{"compound": "Bi3Mn2SbS8", "space_group": "Cm", "method": "HSE06", "calculated smallest valence-to-conduction band separation at the same k-point [eV]": 1.94}